DFT results

## a-InGaZnO<sub>4</sub> (cooling rate 3 K/ps), O vacancy (charge +1; the missing O was bonded to 1 In and 2 Ga; nearest metals Ga at 1.8 Å, Ga at 2.0 Å, In at 2.5 Å, In at 3.2 Å and Ga at 3.7 Å)
HSE06 on r²SCAN geometries results
remark: not checked against measurements; a learned potential made the glass; this form is never the stable one in HSE06
second-moment width √M<sub>2</sub> of the full In, Ga and H ESR hyperfine envelope: 45.3 mT
rms width of the whole ESR spectrum from In, Ga and H hyperfine coupling with the dominant nucleus omitted: 21.2 mT
spin-density participation ratio normalised to a cell of about 170 atoms: 0.047

## amorphous Ga-Zn oxide (Ga:Zn = 1:1), O vacancy (charge +1; the missing O was bonded to 2 Ga and 1 Zn; nearest metals Ga at 1.9 Å, Zn at 1.9 Å, Ga at 2.5 Å, Zn at 3.0 Å and Ga at 3.4 Å)
r²SCAN results
remark: not checked against measurements; a learned potential made the glass; this form is never the stable one in HSE06
second-moment width √M<sub>2</sub> of the full In, Ga and H ESR hyperfine envelope: 69.1 mT
rms width of the whole ESR spectrum from In, Ga and H hyperfine coupling with the dominant nucleus omitted: 1.1 mT
spin-density participation ratio normalised to a cell of about 160 atoms: 0.041

## amorphous InGaO_x (In/Ga = 1/1), O vacancy holding two H (charge +1; as H2; the missing O was bonded to 3 Ga; nearest metals Ga at 1.8 Å, Ga at 2.2 Å, Ga at 2.3 Å, Ga at 3.3 Å and In at 3.4 Å)
r²SCAN results
remark: not checked against measurements; a learned potential made the glass; it may ionize in a larger cell; this form is never the stable one in HSE06
second-moment width √M<sub>2</sub> of the full In, Ga and H ESR hyperfine envelope: 142.6 mT
rms width of the whole ESR spectrum from In, Ga and H hyperfine coupling with the dominant nucleus omitted: 59.2 mT
spin-density participation ratio normalised to a cell of about 180 atoms: 0.059

## amorphous GaZnO_x (Ga/Zn = 1/5), O vacancy holding one H (charge 0; with one electron trapped on metals)
LAK on r²SCAN geometries results
remark: not checked against measurements; a learned potential made the glass; such forms are almost never the stable ones; some sites may ionize in a larger cell; some sites aren't minima in HSE06
average overall EPR linewidth (standard deviation) from In, Ga and H hyperfine interactions for 11 sites: 37.2 mT
square root of the second central moment of the full In, Ga and H EPR hyperfine pattern, minimum over 11 sites: 1.2 mT
square root of the second central moment of the full In, Ga and H EPR hyperfine pattern, maximum over 11 sites: 90.0 mT
site-to-site scatter (1σ, 11 sites) in the standard deviation of the entire EPR pattern arising from In, Ga and H hyperfine interactions: 34.7 mT

## amorphous InGaZnO_x (In/Ga/Zn molar ratio 2/1/2), O vacancy (charge +1; the missing O was bonded to 1 In, 1 Ga and 1 Zn; nearest metals Ga at 1.9 Å, Zn at 2.1 Å, Zn at 2.6 Å, In at 3.0 Å and Ga at 3.7 Å)
HSE06 on r²SCAN geometries results
remark: not checked against measurements; a learned potential made the glass; this form is never the stable one in HSE06
second-moment width √M<sub>2</sub> of the full In, Ga and H ESR hyperfine envelope: 67.7 mT
rms width of the whole ESR spectrum from In, Ga and H hyperfine coupling with the dominant nucleus omitted: 13.0 mT
spin-density participation ratio normalised to a cell of about 160 atoms: 0.036

## amorphous InGaZnO_x (In/Ga/Zn molar ratio 3/1/2), interstitial H (charge 0; as H on metal; nearest metals Zn at 1.7 Å, In at 2.6 Å, In at 2.7 Å, Zn at 3.0 Å and Ga at 3.0 Å)
r²SCAN results
remark: not checked against measurements; a learned potential made the glass; the structure isn't a minimum in HSE06; this form is never the stable one in HSE06
second-moment width √M<sub>2</sub> of the full In, Ga and H ESR hyperfine envelope: 20.5 mT
rms width of the whole ESR spectrum from In, Ga and H hyperfine coupling with the dominant nucleus omitted: 9.9 mT
spin-density participation ratio normalised to a cell of about 170 atoms: 0.034

## amorphous InGaZnO_x (In/Ga/Zn molar ratio 1/3/2), O vacancy (charge +1; the missing O was bonded to 3 Ga; nearest metals Ga at 1.7 Å, Ga at 1.9 Å, Ga at 2.2 Å, Ga at 3.4 Å and Ga at 3.5 Å)
r²SCAN results
remark: not checked against measurements; a learned potential made the glass; this form is never the stable one in HSE06
second-moment width √M<sub>2</sub> of the full In, Ga and H ESR hyperfine envelope: 60.5 mT
rms width of the whole ESR spectrum from In, Ga and H hyperfine coupling with the dominant nucleus omitted: 14.8 mT
spin-density participation ratio normalised to a cell of about 170 atoms: 0.042

## amorphous Ga2O3, O vacancy (charge +1; the missing O was bonded to 3 Ga; nearest metals Ga at 1.7 Å, Ga at 1.8 Å, Ga at 2.1 Å, Ga at 3.1 Å and Ga at 3.1 Å)
r²SCAN results
remark: not checked against measurements; a learned potential made the glass; this form is never the stable one in HSE06
second-moment width √M<sub>2</sub> of the full In, Ga and H ESR hyperfine envelope: 98.0 mT
rms width of the whole ESR spectrum from In, Ga and H hyperfine coupling with the dominant nucleus omitted: 14.6 mT
spin-density participation ratio normalised to a cell of about 180 atoms: 0.035